First-principles data

Q: What does HSE06 at r²SCAN's lattice give for the germanium-nitrogen pair (GeY–NO) in C-type yttria (C1 geometry, q = 0) (remark: the defect has a further local mode, which wasn't calculated)?
A: The nitrogen–germanium bond distance in the defect center is 1.826 Å.